First-principles data

interstitial Cl in amorphous In-Ga-Zn oxide (In:Ga:Zn = 2:1:1), at a site where it rests at charge -1 as a chloride ion, with Cl bonded to Zn at 2.53 Å, Ga at 2.58 Å, In at 2.68 Å, Fermi level at the conduction band minimum, against ½Cl2
functional: HSE06
remark: a learned potential made the glass; not checked against measurements; one site in one model
formation energy in charge state -1: -0.29 eV

Rh(211) surface with adsorbed Rh(acac)2, acac: acetylacetonate
functional: r2SCAN+rVV10//rev-vdW-DF2
remark: the same calculation in rev-vdW-DF2 missed its lab check; the slab's lower magnetic state isn't used
ΔEf [Rh(s), CH₄(g), H₂O(g), H₂(g) reference]: 8.64 eV

atomic N adsorbed on Ir(111) precovered with 5.8 NH per nm², 1.03 nm² cell
functional: r2SCAN+rVV10//rev-vdW-DF2
remark: the same calculation in rev-vdW-DF2 missed its lab check on clean surfaces
E_f (vs. NH₃(g), H₂(g)): 1.22 eV
ΔE_ads relative to the clean surface (positive = weaker adsorption): 0.70 eV

interstitial H near the interface of Si₃N₄ on the polar faces of Al₀.₂₅Ga₀.₇₅N, 1.7 Å into the amorphous Si3N4 from interface 1, the metal face, (0001), of Al0.25Ga0.75N against Si3N4, bonded to 1 N at charge +1, bonded to 1 Ga at charge -1, Fermi level at the VBM of Al0.25Ga0.75N, against H2 molecules
functional: r2SCAN
remark: one site in one model; the defect moves or rebonds away from this site; not checked against measurements
defect formation energy in charge state +1: -2.16 eV

Ti(CH3NCH2)(N(CH3)2)3 adsorbed on Si-terminated C54-TiSi2(111)
functional: RPBE//rev-vdW-DF2
remark: the same calculation in rev-vdW-DF2 missed its lab check
ΔEf [Ti(s), CH₄(g), NH₃(g), H₂(g) reference]: 8.70 eV

self-trapped holes (a peroxide at charge +2) in amorphous In-Zn oxide (In:Zn = 5:1), on atoms within a few Å of an O site at the top of the valence band, originally bonded to Zn at 1.97 Å, Zn at 1.98 Å, In at 2.18 Å, Zn at 2.19 Å, In at 2.61 Å, Fermi level at the conduction band minimum, against the perfect film
functional: HSE06 (relaxed in HSE06)
remark: a learned potential made the glass; not checked against measurements, and a related check on crystals missed; one site in one model
formation energy in charge state +2: 1.91 eV
formation energy in charge state +1: 1.20 eV

oxygen vacancy (V_O) close to the interface between amorphous HfO₂ and amorphous InGaZn₄O₇, site in the amorphous HfO₂ film, 5.5 Å off interface 2, CN = 4 (Hf), electron chemical potential at the a-InGaZn₄O₇ VBM, with respect to O₂ molecules
functional: HISS
remark: one site in one model; not checked against measurements
defect formation energy in charge state 0: 6.52 eV

Co(CH₃N(CH₂)CH₂CH₂N(CH₃)CH₃) fragment adsorbed on the (110) surface of CoAl terminated by both aluminum and cobalt
functional: rev-vdW-DF2
remark: this method missed its lab check
ΔEf [Co(s), CH₄(g), NH₃(g), H₂(g) reference]: 5.22 eV

CH₂CH₂OH adsorbate on Ru(0001) precovered with ethylcyclopentadienyl at an areal density of 1.9 nm⁻², surface cell area 1.59 nm²
functional: rev-vdW-DF2
remark: this method missed its lab check on clean surfaces
energy of formation from CH₄(g), H₂O(g) and H₂(g): 1.41 eV

B2 on the Si-terminated PtSi(011) surface (axes b < a < c)
functional: RPBE//rev-vdW-DF2
remark: the same calculation in rev-vdW-DF2 missed its lab check
E_f (vs. BH₃(g), H₂(g)): 0.48 eV

amorphous indium zinc oxide (1:1 In:Zn) with one O replaced by N, mean over sites, EF = E_CBM, vs. ½N₂ and ½O₂
functional: HSE06 (relaxed in HSE06)
remark: a learned potential made the glass; not checked against measurements, and a related check on crystals missed
formation energy in charge state +1: 5.17 eV
formation energy in charge state 0: 4.69 eV

cyclo[CH2CHCHCHCHCH] adsorbed on Co(0001)
functional: optB88-vdW//rev-vdW-DF2
remark: the same calculation in rev-vdW-DF2 missed its lab check
E_f (vs. CH₄(g), H₂(g)): 4.92 eV